Formula & Case & Theory & Remark & XPS chemical shift of Co 2p3/2 from the substrate component [eV] \\
\hline
adsorbate-free Co (0001) facet & surface Co atom (bonded to 9 Co, and to N of the adsorbate; 0.2 Å above the adsorbate-free surface's top heavy atom) beside intact adsorbed BuNH2, surface coverage 1.19 nm⁻² & RPBE ΔSCF on r²SCAN+rVV10 geometries & its lab check passed, but had no case like this; about the mean of a spin-split line & -0.11 \\